Q: What does PBEsol give for HCrO2 in Cc (remark: doubtful: it relaxed to a cell whose proportions differ from the given one's by over 8%)?
A: The theoretical max. energy gap near E_F is 1.434 eV and the theoretical HOMO-LUMO energy gap ΔE_HL is 1.434 eV.
Measurements on HCrO2 (phase not stated) find an optical gap of 3.0 eV (n-type inner layer of passive film on Cr, pH 8.5 buffer, photocurrent spectroscopy).

Q: What does r2SCAN give for a monoclinic In4Au5Ni(110) slab in C2/m (t_film = 11.8 Å)?
A: The theoretical band gap is 0.00 eV.

Task: estimate the HSE06 result for a monoclinic rubidium trichlorostannate(100) slab in P21/m (t_film = 11.0 Å).
Answer: E_vac − E_CBM 2.29 eV

Task: estimate the PBEsol result for the (110) surface of MnFeNiGa in F-43m (6.0 Å film) (remark: doubtful).
Answer: nearest-neighbor distance averaged over all atoms 2.401 Å, distance between the top and bottom atomic planes of the slab 4.383 Å and smallest interatomic separation 2.356 Å

Q: What does PET-MAD-S 1.6+D3(BJ) (machine-learned potential) give for perovskite calcium hafnium sulfide?
A: The enthalpy of formation is -2.15 eV/atom.

Q: What does r2SCAN give for a rhombohedral calcium metagermanate(11-20) slab in R-3 (t_film = 7.7 Å)?
A: The surface energy per unit area is 0.93 J m-2.

Q: What does vdW-DF3-opt1 give for the point defect W_Ta in trigonal tantalum disilicide in P3112 (substitution level 1/9) (remark: doubtful: it includes the strain energy of another functional's geometry)?
A: The substitutional energy is 0.63 eV.

Task: estimate the r2SCAN result for triclinic AlNi2SiGe2 in P1.
Answer: enthalpy of formation -0.30 eV/atom

Q: What does PBEsol give for the point defect Cd_Pd (next to 3 Ag and 9 Pd) in rhombohedral Cu3Ag2Pd6 in R-3m (x_Cd = 5.56%)?
A: The near-Fermi-level density of states (DOS, window half-width ≈ 0.4 eV) is 0.626 states/eV per atom.

Task: estimate the HSE06 result for a (001) film of MgIn8 (about 10 Å thick, with Cd for the outermost In).
Answer: vacuum work function 4.15 eV

Q: What does r2SCAN give for Ti substituting for Sn (site 1 of 2) in Sn6AsTe3S2 in C2/m (1 in 18) (remark: doubtful)?
A: The near-Fermi-level density of states (DOS, window half-width ≈ 0.4 eV) is 0.177 states/eV per atom.

Q: What does PBEsol give for the (110) surface of V8Ir in I4/mmm (12.6 Å film)?
A: The surface energy per unit area is 3.09 J m-2.

Q: What does r2SCAN+rVV10 give for a tetragonal AuPd5Mg4(110) slab in P4/mmm (t_film = 9.1 Å) (remark: doubtful)?
A: The near-Fermi-level density of states (DOS, window half-width ≈ 0.2 eV) is 0.354 states/eV per atom.

Task: estimate the r2SCAN result for the neutral point defect V_Te in tetragonal GaSc5Te4 in I4/m (supercell size: 30 atoms).
Answer: near-Fermi-level density of states (DOS, window half-width ≈ 0.4 eV) 0.531 states/eV per atom

Task: estimate the MACE-MPA-0 (machine-learned potential) result for monoclinic Ti3Pb2O8 in C2/m.
Answer: enthalpy of formation -2.64 eV/atom

Q: What does MS0 give for a sheet of GeP?
A: The E_vac − E_CBM is 4.17 eV.

Q: What does r2SCAN+rVV10 give for the neutral point defect V_Pt (site 4 of 4) in tetragonal Pt9Mn2Hf in P4/mmm (supercell size: 24 atoms)?
A: The near-Fermi-level density of states (DOS, window half-width ≈ 0.4 eV) is 0.631 states/eV per atom, the spin polarization near E_F is 15.99 %, the total magnetic moment per cell is 18.13 μB and the highest spin moment of any atom is 4.210 μB.

Task: estimate the HSE06 result for the (010) surface of CoCu2Al in C2/m (5.4 Å film).
Answer: vacuum work function 4.05 eV

Task: estimate the BEEF-vdW result for tetragonal Ga4PdSc5 in P4/mmm (remark: doubtful: it includes the strain energy of another functional's geometry).
Answer: enthalpy of formation -0.64 eV/atom

Task: estimate the MACE-MPA-0 (machine-learned potential) result for tetragonal Ni2PdFe2 in P4/mbm.
Answer: G_Hill 67.27 GPa, E_VRH 177.6 GPa, elastic stiffness constant C11 229.8 GPa, elastic stiffness constant C12 133.8 GPa, elastic stiffness constant C13 119.8 GPa and elastic stiffness constant C33 273.1 GPa

Task: estimate the HSE06 result for NbCoGe in Pnma (remark: doubtful: it includes the strain energy of another functional's geometry).
Answer: enthalpy of formation -0.35 eV/atom

Task: estimate the r2SCAN+rVV10 result for the neutral point defect Ni_Mo in cubic Ni7Mo in Fm-3m (32-atom supercell, Ni-rich conditions).
Answer: ΔE_f -0.14 eV

Q: What does HSE06+D3 give for a sheet of rhombohedral Sn2HfSe6 in R-3 (2 monolayers)?
A: The theoretical E_g^dir is 1.300 eV.

Q: What does PBEsol give for a tetragonal PtFeTi2(110) slab in P4/mmm (t_film = 8.1 Å)?
A: The near-Fermi-level density of states (DOS, window half-width ≈ 0.2 eV) is 0.911 states/eV per atom.